compound	symmetry	system	method	calculated electronic band gap [eV]
tetragonal BeAg2SnTe4	I-42m, #121	(100) surface plane, 12.1 Å film	DFT (PBEsol)	0.5